Calculated properties

[PBE0-D3(BJ)//ωB97X-D3(BJ)] bimolecular gas-phase exchange GeH2(CH2CH3)2 + Zn(C2H5)2 → GeH(CH2CH3)3 + ZnH(C2H5) (remark: not checked against measurements): enthalpy barrier at 298 K with respect to the free reactants on the singlet potential energy surface = 119.2 kJ/mol
[rev-vdW-DF2] Si2H6* → 2 SiH3* reaction on silicon-terminated tetragonal WSi2(112) precovered with 12.9 oxygen atoms per nm², 1.24 nm² cell (remark: this method missed its lab check on clean surfaces' barriers; the surface itself rearranges; may include a further rebuilding of the surface; only an estimate, as no saddle converged; it binds differently on the clean surface): transition-state destabilization relative to the clean surface, both energies referenced to the gas (positive = less stable) = 2.28 eV
[HSE] α-quartz O2Si, Zr_Si-S_O complex, charge +3, spin 1/2, about C1 symmetry, nucleus: S with 1 O at 1.58 Å and 1 Si at 2.34 Å, part of the defect and with the most spin (remark: the isotropic part lacks core polarization): ³³S principal hyperfine coupling constant of smallest magnitude = -42.0 MHz, ³³S principal hyperfine coupling constant of intermediate magnitude = -48.4 MHz, largest-magnitude principal component of A(³³S) = 197 MHz
[r2SCAN+rVV10] (Ca, Hf) co-doped layered hexagonal AlN with 8.33% Ca and 8.33% Hf on the cation sites, layers held flat, clamped to the wurtzite phase's (0001) plane at -1% biaxial strain, one quasi-random Al40Ca4Hf4N48 cell (remark: not checked against measurements): ΔE vs. wurtzite film = 436.6 meV per formula unit
[PBEsol on HSE06 geometries] monoclinic ZrO2 (space group P21/c), Si on Zr's site next to Ti on Zr's site, charge -1, spin 1/2, about C1 symmetry, nucleus: Ti with 7 O at 2.01 to 2.37 Å and 1 Si at 2.84 Å, part of the defect and with the most spin (remark: not checked against measurements): CQ(⁴⁷Ti) = -38.9 MHz
[r²SCAN] cubic CeO2, V_O-Sc_Ce complex, charge +1, atom: Sc with 7 O at 2.12 to 2.27 Å, part of the defect: ground-state partial charge on scandium from Bader analysis = 2.12 e
[GGA-PBEsol] junction of two C11b WSi2(110) leads separated by 7 atomic planes of N-terminated NaCl-type TaN(111), listed from the bottom up, matched at 3:7:3 surface cells, strained by up to 3.4%, each crystal's close-packed rows turned from the last one's by 19° then 19° (remark: the same calculation in r2SCAN missed its lab check; an idealized interface; a lower structure may exist; a layer is distorted or partly rebuilt; counted to the lower form of the bare face): adhesion work of the lower WSi2–TaN interface = 2.21 J/m², adhesion work between TaN and the top WSi2 = 1.74 J/m²
[PBEsol ΔSCF on r2SCAN+rVV10 geometries] clean In0.5Ga0.5As(110) surface, F atom (bonded to Ga of the surface) of reacted XeF2 (split into Xe (with no bond to the surface), F (on Ga) and F (on As)), coverage 0.69 per nm² (remark: its lab check passed, but had no case like this; the alloy is an ordered stand-in; other products may be lower): F 1s binding energy (referenced to the vacuum level of the adsorbate-free surface, calibrated to one measured line) = 688.08 eV
[ωB97M-V/SMD//B3LYP-D4] the intermediate in the aqueous cleavage of the Mo-O bond of MoO2(OH)-OMoO2OH (a cluster model of MoO3) by HF, no further explicit waters, etchant at 1 mol/L, a path on which the metal first binds the new group; at this point: with the bond whole and a new group other than water on the metal: Wiberg bond order (WBO) of the molybdenum–oxygen bond to the leaving group = 0.71, IAO charge on the central Mo atom = 1.98 e, leaving-oxygen IAO charge = -0.79 e, Wiberg bond order of the new Mo–F bond = 0.60
[r2SCAN molecular dynamics] restructured bare β-Si3N4(0001) surface, recoil ejection of Si from the surface, kick along the outward normal to the Si atom, which has 4 Si-N bonds to the surface and lies 0.61 Å below the highest atom, 1.50 nm² cell at 0 K, one trajectory after a recoil of 19.68 eV: Si rise (t = 43.07 fs) = 3.54 angstrom, Si rise (t = 53.1 fs) = 4.03 angstrom, Si rise (t = 66.2 fs) = 4.56 angstrom, Si rise (t = 80.64 fs) = 5.02 angstrom, Si rise (t = 100.58 fs) = 5.54 angstrom
[PBEsol with a finer k-mesh on r2SCAN+rVV10 geometries] short-circuited IrO2(100)/Hf0.5Zr0.5O2(001)/IrO2(100) capacitor with a polar Pca2_1 film and O-terminated electrodes, 8 cation planes thick, ordered alloy, rutile IrO2 strained to fit the film, abrupt single-domain model, polarization counted from cubic fluorite, with 1/2 O removed for each outermost cation at its top interface, at the bottom electrode (remark: the same calculation in r2SCAN+rVV10 missed its lab check; an electrode reconstructed; includes any change in the interface's bonding): electron barrier change ΔΦn upon polarization switching (away from the electrode minus toward it) = 2.04 eV
[DD-r2SCAN] sinoite (N2OSi2), Bi_Si center, net spin 0 μB at charge -1 and 1 μB at charge -2 (remark: it has rearranged away from the named sites; one charge is never the lowest (negative U); such barriers missed their lab check, and real ones can be far lower): ΔEb for electron capture, q = -1 (classical, from potential energy curves along the configuration coordinate) = 0.01 eV, Marcus barrier height for electron trapping at the defect with charge -1 = 0.01 eV
[r²SCAN] Ga dangling bond (backed by three N) with added SH near the interface of Al2SiO5 on GaN(0001), 0.8 Å into the GaN from interface 1, the Ga face, (0001), of GaN against Al2SiO5 (remark: one site in one model; the site was built around H, so may be tight; a lower structure may be missing; a nearby site is lower; a lower state of another sort isn't counted; its depth differs with its charge; not checked against measurements): E_bind (>0 = bound) relative to free SH•, charge +1 before and after = -0.89 eV
[LAK on r2SCAN geometries] amorphous In-Ga-Zn-O (In:Ga:Zn = 5:1:6), O atom (bonded to 1 In and 3 Zn; 2.96 Å from the defect) at an O vacancy with one H 3.7 Å away (charge -1; as H on metal; the missing O was bonded to 2 In and 2 Zn; the metals nearest to the vacant site are Zn at 1.8 Å, In at 2.0 Å, Zn at 2.3 Å, In at 2.7 Å and In at 3.4 Å) (remark: such values missed their lab check; a learned potential made the glass; it may ionize in a larger cell; metals trap two of the electrons, and in HSE06 such forms are almost never as stable as charge +1; the sign means little, as η is near 1): C_Q (e²qQ/h) of ¹⁷O = -2.18 MHz
[rev-vdW-DF2] the reaction SiClF* → SiF* + Cl* on Co/Si-terminated CoSi2(110) (remark: not checked against measurements): reaction energy with each species adsorbed separately = -0.40 eV
[PBEsol on HSE06 geometries] rutile O2Sn (space group #136), Hg_Sn center, charge -1, spin 1/2, about C2h symmetry, nucleus: Sn with 6 O at 2.03 to 2.08 Å, 3.72 Å from the atom with the most spin, mean of 2 alike (remark: rough, as it's sensitive to the k-mesh; the isotropic part lacks core polarization): isotropic component of the tin-119 hyperfine tensor = 9.90 MHz, axial component b of the tin-119 hyperfine tensor (A∥ = A_iso + 2b) = -3.48 MHz
[ωB97X-D3(BJ)] gaseous Cr(CO)4(SMe2)⁺, doublet, cation of: tetracarbonyl(dimethyl sulfide)chromium (remark: a ground state's spin is unsure): maximum bond angle θ(C-Cr-S) = 170 °
[DD-PBE0 on HSE06 geometries] monoclinic HfO2, Sn_Hf-Nb_Hf complex, charge -2, spin 1/2, about C1 symmetry, nucleus: Nb with 7 O at 1.95 to 2.28 Å, part of the defect and with the most spin (remark: transition-metal guests' couplings missed their lab check; the orbital term is left out, and may be large): dipolar ⁹³Nb hyperfine coupling T (A∥ = A_iso + 2T) = -102 MHz
[LC-ωPBE-D3(BJ)/SMD//B3LYP-D4] aqueous oxidation of the Si-As bond of SiH2(OH)-AsH2 (a cluster model of arsenic-doped silicon) by H2O2 with HF, 3 further explicit waters, etchant at 1 mol/L, its parts already together, multistep oxidation (remark: this method missed its lab check; the change with temperature is unreliable): common logarithm of the transition-state theory (TST) rate per bond per second with 1 molar pre-associated etchant at 80 °C = -2.4
[HSE06 on r2SCAN geometries] amorphous Ga-Zn oxide (Ga:Zn = 2:1), O atom (bonded to 3 Ga; 2.66 Å from the defect) at an O vacancy holding one H (charge +1; as H on metal; the missing O was bonded to 2 Ga and 1 Zn; nearest metals Ga at 2.1 Å, Zn at 2.4 Å, Ga at 2.5 Å, Ga at 2.6 Å and Zn at 3.2 Å) (remark: such values missed their lab check; a learned potential made the glass): C_Q (e²qQ/h) of ¹⁷O = 6.34 MHz
[LAK on r2SCAN geometries] amorphous indium gallium oxide with an atomic In:Ga ratio of 1:1, O atom (bonded to 1 In and 3 Ga; to 1 In and 2 Ga without the defect; 3.41 Å from the defect) at interstitial H (charge -1; as a hydroxyl; nearest metals Ga at 2.3 Å, Ga at 2.5 Å, In at 2.6 Å, Ga at 2.6 Å and In at 2.9 Å) (remark: such values missed their lab check; a learned potential made the glass; metals trap two of the electrons, and in HSE06 such forms are almost never as stable as charge +1; includes a lasting rearrangement of the glass): C_Q (e²qQ/h) of ¹⁷O = -2.71 MHz
[HISS] substitutional C on the Si site near the interface of SiO2 on the polar faces of 4H-SiC, model 3, 3.2 Å into the 4H-SiC from interface 1, the Si face, (0001), of 4H-SiC against SiO2, at a site bonded to 4 C (remark: one site in one model; the same calculation in HSE06 missed its lab check): effective correlation energy U_eff at charge state 0 = 2.95 eV
[TASK on r2SCAN geometries] AlP (F-43m) with Te on 1.56% of the P sites (3.8×10²⁰ cm⁻³), periodic array of neutral dopants, at the undoped r2SCAN lattice, no spin-orbit coupling (remark: not checked against measurements): Fermi level position with respect to the conduction band edge (EF − Ec) = 0.227 eV
[optB88-vdW//rev-vdW-DF2] loss of one H atom from adsorbed CHNC(CH3)NCH to the Al/Ru-terminated RuAl(110) surface, leaving CHNC(CH3)NC* and H* (remark: not checked against measurements): reaction energy with each species adsorbed separately = -0.58 eV